Simulation summary

With G0W0@ωB97X-D3(BJ)//ωB97X-D3(BJ), we obtain for gaseous InMe2(OtBu) (name: (tert-butoxo)dimethylindium) (remark: not checked against measurements) a binding energy of occupied level 14 (counted from the highest, with levels of like energy grouped) of 23.8 eV, a binding energy of occupied level 15 (counted from the highest, with levels of like energy grouped) of 24.1 eV, a binding energy of occupied level 16 (counted from the highest, with levels of like energy grouped) of 24.3 eV, a binding energy of occupied level 17 (counted from the highest, with levels of like energy grouped) of 24.6 eV and a binding energy of occupied level 18 (counted from the highest, with levels of like energy grouped) of 29.2 eV.

With G0W0@ωB97X-D3(BJ)//ωB97X-D3(BJ), we obtain for gaseous InF3(PMe3) (name: trifluoro(trimethylphosphine)indium) (remark: not checked against measurements) a binding energy of occupied level 14 (counted from the highest, with levels of like energy grouped) of 24.4 eV, a binding energy of occupied level 15 (counted from the highest, with levels of like energy grouped) of 24.5 eV, a binding energy of occupied level 16 (counted from the highest, with levels of like energy grouped) of 26.0 eV and a binding energy of occupied level 17 (counted from the highest, with levels of like energy grouped) of 33.9 eV.